r2SCAN+rVV10 predicts that the etch step *Cu + *OH + HBr(g) → *Cu-Br + H2O(g) (HBr turning OH into H2O; once the site has reacted with 1 HBr) on bare Cu2O(111) (1.24 nm² cell) (remark: the saddle covers only a later part of the step; the surface is metastable, as it has a lower form) has a Cu-Br distance at the transition state (a bond that the reaction forms) of 2.35 Å, a O-H distance at the transition state (a bond that the reaction forms) of 2.11 Å, a scissile Br–H bond length in the transition structure of 1.45 angstrom, a O-Cu distance at the transition state (a bond that the reaction breaks, shortest of 3) of 1.86 Å and a O-Cu distance at the transition state (a bond that the reaction breaks, longest of 3) of 2.02 Å.